First-principles data

Q: What does PBEsol give for Pb5SSe2Te2 (space group Imm2)?
A: The computed minimum direct band gap is 0.200 eV.

Task: estimate the HSE06 result for the (010) surface of HgIn2PbCl4 (space group C2/m) (8.7 Å film).
Answer: computed minimum direct band gap 2.990 eV

Q: What does PBEsol give for the (100) surface of Cs2GeI4 (space group I4/mmm) (5.8 Å film)?
A: The computed minimum direct band gap is 1.679 eV.

Q: What does HSE06+D3(BJ) give for Sn4PtS5Se5 (space group Cm)?
A: The computed minimum direct band gap is 1.528 eV.

Task: estimate the r2SCAN result for the (11-20) surface of KLiTlSb (space group R3m) (9.4 Å film).
Answer: computed minimum direct band gap 0.792 eV

Task: estimate the PBEsol+D3(BJ) result for the (110) surface of Hg2InSe (space group C2/m) (7.8 Å film).
Answer: computed minimum direct band gap 0.613 eV

Task: estimate the TASK result for MoO2Cl2 (space group Cc).
Answer: computed minimum direct band gap 2.794 eV

Q: What does HISS+SOC give for the (110) surface of Ba2CaSeO6 (space group Fm-3m) (11.5 Å film)?
A: The computed minimum direct band gap is 4.091 eV.

Task: estimate the HSE06 result for the (100) surface of In3P2As (space group Pmn21) (6.3 Å film).
Answer: computed minimum direct band gap 1.603 eV

Q: What does PBEsol give for the (100) surface of Na5HCl4 (space group I4/mmm) (3.9 Å film)?
A: The computed minimum direct band gap is 4.044 eV.

Q: What does HISS+SOC give for hexagonal K3Bi (space group P63/mmc)?
A: The computed minimum direct band gap is 0.171 eV.

Task: estimate the HSE12 result for KLiZnTe2 (space group C2/m).
Answer: computed minimum direct band gap 2.650 eV

Q: What does HSE06 give for the (10-11) surface of BaMg2P2O8 (space group P-3) (12.0 Å film)?
A: The computed minimum direct band gap is 5.961 eV.

Q: What does HSE06 give for the (010) surface of TiSiO4 (space group P21/c) (8.8 Å film)?
A: The computed minimum direct band gap is 3.992 eV.

Q: What does HSEsol+SOC give for the (11-20) surface of Ba2AuP (space group R-3m) (9.3 Å film)?
A: The computed minimum direct band gap is 1.026 eV.

Task: estimate the HSEsol result for the (001) surface of Na2HgF4 (space group C2/m) (15.3 Å film).
Answer: computed minimum direct band gap 4.277 eV